Calculated properties

According to LAK, a 2D form of MoSSe (+1.5% biaxial strain in its plane) (remark: doubtful) has an electron affinity of 4.19 eV.
At the DFT (PBE) level, a 2D form of AsSbSeTe₂ shows an electron affinity of 4.31 eV.
According to r2SCAN+D4, a 2D form of BiSbTe₃ (remark: doubtful) has an electron affinity of 4.25 eV.
According to PBE+D3(BJ), a 2D form of MoS₂ has an electron affinity of 4.14 eV.
At the DFT (PBEsol) level, a 2D form of MoS₃SeW (remark: doubtful) shows an electron affinity of 3.66 eV.
At the hybrid DFT (HSE06) level, a 2D form of Bi₂Sc₂SeTe₅ (remark: doubtful) shows an electron affinity of 4.04 eV.
At the AM05 level, a 2D form of GaSe shows an electron affinity of 3.73 eV.
According to DFT (PBE), a 2D form of In₂SSe (remark: doubtful) has an electron affinity of 4.71 eV.
According to r2SCAN+rVV10, a sheet of HfS2 has an electron affinity of 5.07 eV.
At the PBE+D3 level, a 2D form of GaTe₂Tl (remark: doubtful) shows an electron affinity of 4.74 eV.
At the DFT (PBE) level, a 2D form of SSc₂SeTe (remark: doubtful) shows an electron affinity of 4.50 eV.
According to DFT (PBE), a sheet of InGaS2 (remark: doubtful) has an electron affinity of 3.99 eV.
According to rev-vdW-DF2, a sheet of PtPdS4 has an electron affinity of 5.05 eV.
At the PBE0@PBE level, a 2D form of Ga₂SeTe (remark: doubtful) shows an electron affinity of 3.26 eV.
At the DFT (r2SCAN) level, a 2D form of HfPtS₂Se₂ (+3.2% biaxial strain in its plane) (remark: doubtful) shows an electron affinity of 5.28 eV.
According to DFT (PBE), a sheet of CdZnCl4 has an electron affinity of 3.85 eV.